1. interstitial H in amorphous In-Al-Zn-O with an In:Al:Zn atomic ratio of 3:1:2, 154-atom sample no. 2, Fermi level at the conduction band minimum, against ½H2: HSE06 hybrid DFT (remark: a learned potential made the glass; not checked against measurements) E_form (q = +1, most stable site) -1.25 eV, formation energy at the most stable site in charge state -1 (hydride only at charge -1) 0.62 eV